Formula; Space group; Method; Calculated band gap [eV]; experiment
AgHg2AlS4; I-42m; an optimally tuned hybrid with spin-orbit coupling; 1.89; -
Tl2Sn2S5; C2/c; DD-r²SCANH with spin-orbit coupling; 2.36; band gap = 1.17 eV
CsLiZnTe2; I-4m2; an optimally tuned hybrid with spin-orbit coupling; 2.79; -
HgBeSe2; I-42d; DFT-HSE06; 1.86; -
SrSn3Se4; Pm-3m; DFT-HSE06; 0.00; -
BaAg2F4; Pnma; evGW0; 4.52; -
YTa2Ru3; P-3m1; DFT-r2SCAN; 0.00; -
Ba3Ge2B6O16; P-1; DFT-HSE06; 6.25; -
Li2Fe3F8; C2/m; DFT-HSE06; 3.62; -
Sr2ZnGe2OS6; P-42_1m; DFT-HSE06; 3.59; band gap = 3.0 eV (tetragonal)
TaNbO4; I4_1; DFT-HSE06; 1.22; -
double perovskite Sr2ScNbO6; P2_1/c; DFT-HSE06; 4.59; -
Sr4RhO6; R-3c; DFT-r2SCAN; 0.11; -
RbGdZnO3; Cmcm; DFT-r2SCAN; 3.15; -
AgCuGa2Te2Se2; C2; DFT-HSE06; 1.19; -
Ga2SnTe; I-42d; HSE06+D3; 0.88; -